N occupying a lattice site of Si with additional H near the interface between a film of Si4O5N2 and its Si(001) substrate, depth in Si = 7.3 Å, relative to interface 1 by DFT-HSE06 (remark: one site in one model; the passivant doesn't stay bonded at the defect; not checked against measurements) → binding energy (positive if bound) relative to interstitial H 5.5 Å into the Si (Fermi level at the VBM of Si) 1.11 eV, binding energy (positive if bound) relative to interstitial H 5.5 Å into the Si (Fermi level at mid-gap of Si) 1.89 eV, binding energy (positive if bound) relative to interstitial H 5.5 Å into the Si (Fermi level at the CBM of Si) 1.64 eV